r2SCAN+rVV10 run on AlLa3O6 (space group Cmc21) finished: total magnetic moment per atom = 0.0 μB/atom
r2SCAN run on palladium triphosphide (space group Im-3) finished: G-modulus = 59 GPa, elastic modulus (E) = 151 GPa
HSEsol run on GeSc2Te4 (space group C2/m) finished: computed energy band gap = 1.2 eV
r2SCAN+rVV10 run on Cu2SeSiTe2 (space group Cmc21) finished: mass density = 5.69 g/cm³, formation energy ΔE_cp relative to the most competing phases = 63 meV atom⁻¹, cohesive energy = 3.61 eV per atom
PBEsol run on B4CrMg (space group Pbam) finished: largest local moment = 0.72 Bohr magnetons, μ_0M = 0.00 T, spin polarization ratio at the Fermi energy (absolute value) = 0.00 %, magnetic energy difference ΔE = E_other − E_FM (lowest-energy other order) = -20 meV per magnetic atom
r2SCAN run on YAg (space group Pm-3m) finished: λ_ep⟨(ħω)²⟩ in r²SCAN, including any correction for spin–orbit coupling = 46 meV², Allen-Dynes logarithmic average frequency ω_ln (r2SCAN, any SOC correction included) = 9.2 meV
a calculation of effective masses (r2SCAN on HSE06's structure, without spin-orbit coupling) run on Ba2HfO4 (space group I4/mmm) finished: electron density-of-states effective mass = 0.56 m₀, hole density-of-states effective mass = 4.95 m₀, direction-averaged hole mass = 1.80 m₀, minimum energy separation to the next conduction band for states near the CBM = 0.15 eV, smallest principal value of the conduction-band effective mass tensor = 0.49 m₀, m*_e along the heaviest axis = 0.78 m₀
r2SCAN run on Al2Ca4O11Si2(0001) (space group R-3c) finished: E_surf = 1.1 J m-2